monoclinic Sc<sub>3</sub>Ti<sub>3</sub>C<sub>4</sub> (space group Cm, monoclinic) by r2SCAN → magnetic moment 0.00 μB/atom
tetragonal CaSc<sub>2</sub>O (space group P4/nmm, tetragonal) by r2SCAN (remark: the magnetic order is undecided) → magnetic moment 0.12 μB/atom
orthorhombic MgCuGa<sub>2</sub> (space group Cmcm, orthorhombic) by r2SCAN → magnetic moment 0.00 μB/atom
monoclinic AuTiRuO<sub>6</sub> (space group P2/m, monoclinic) by r2SCAN (remark: the magnetic order is undecided) → magnetic moment 0.00 μB/atom
K2SrTa2O7 (space group I4/mmm) by r2SCAN → magnetic moment 0.00 μB/atom
tetragonal BaCa<sub>4</sub>Pt<sub>2</sub>In (space group I4/mcm, tetragonal) by r2SCAN → magnetic moment 0.00 μB/atom
rhombohedral NaHf<sub>2</sub>B<sub>5</sub> (space group R-3m, rhombohedral) by r2SCAN → magnetic moment 0.00 μB/atom
La24AcAs23 (space group I422) by r2SCAN+rVV10 → magnetic moment 0.00 μB/atom
trigonal BiGeSbO<sub>6</sub> (space group P-31c, trigonal) by HSE06 → magnetic moment 0.00 μB/atom
rhombohedral Sb<sub>22</sub>Te<sub>3</sub> (space group R3, rhombohedral) by r2SCAN+D4 → magnetic moment 0.00 μB/atom
Mg8Ni5O16 (space group Pmmm) by HSE06 → magnetic moment 0.00 μB/atom
monoclinic PdPt<sub>4</sub>Au (space group C2/m, monoclinic) by r2SCAN (remark: the magnetic order is undecided) → magnetic moment 0.16 μB/atom